Simulation summary

compound, case, functional, remark, result
non-crystalline SiO2 with 4.1 surface OH groups per square nanometer, "full inhibitor layer of dichlorodimethylsilane (bound by SiMe2Cl2 + H* → SiC2H6Cl* + HCl), inhibitor coverage 2.8 nm⁻² (molecules), 1.45 nm² cell", rev-vdW-DF2//r²SCAN+rVV10, r2SCAN+rVV10 missed its lab check on layers' densities and losses; one patch of a glass that a learned potential made; the slab has a lower form; this layer may not form, mean reaction energy per molecule -0.28 eV; reaction energy of putting back the most weakly held molecule -0.20 eV
a-InGaZnO4 (cooling rate 270 K/ps), "O atom (neighbours Ga at 1.82 Å (which has 3 O), Ga at 1.95 Å (5 O), In at 2.12 Å (5 O); 2.63 Å from the defect) at an O vacancy holding two H (charge 0; as two H on metals; the missing O was bonded to 2 Ga and 1 Zn; nearest metals Zn at 1.8 Å, Ga at 2.0 Å, Ga at 2.2 Å, In at 3.6 Å and Zn at 3.7 Å)", HSE06 on r²SCAN geometries, such values missed their lab check; a learned potential made the glass; includes a lasting rearrangement of the glass, quadrupole coupling C_Q of ¹⁷O 4.09 MHz; field-gradient asymmetry η 0.62
"HfO2(-111) (monoclinic, fluorinated, F coverage 18.3 nm⁻²)", "surface Hf atom (bonded to 3 O and 4 F, and to O of the adsorbate; 2.1 Å below the adsorbate-free surface's top heavy atom) beside intact adsorbed EtOH, 0.76 nm⁻² coverage", r²SCAN ΔSCF on r²SCAN+rVV10 geometries, "its lab check passed, but had no case like this; the surface is metastable, as it has a lower form; its calibration, in a metal, may not carry over; a bond of the surface opens; less sure for a transition metal in a compound", "core-level Hf 4f7/2 binding energy (from the vacuum level of the adsorbate-free surface, calibrated to one measured line) 24.80 eV"